Calculations on a regular Si atom (as a self-trapping site) near the interface of amorphous HfO2 on amorphous SiO2 (d = 2.2 Å from interface 1 into a-SiO₂, local coordination 4 × O) with HSE (remark: one site in one model) yield a total spin magnetic moment (q = 0) of 0.00 μ_B.
With HSE, we obtain for a Ga dangling bond (backed by two As and one O) with Si in place of the Ga near the interface of Al2O3 on cation-terminated In0.5Ga0.5As(001) (0.3 Å from interface 2 on the In₀.₅Ga₀.₅As side, bottom cation-terminated In₀.₅Ga₀.₅As(001) surface in contact with Al₂O₃) (remark: one site in one model) a total spin magnetic moment (q = +2) of 0.00 μ_B, a distance from the Si atom to its nearest bonded neighbor, O, in the +2 charge state of 1.583 Å and an IAO charge of the Si atom, charge state +2 of 0.96 e.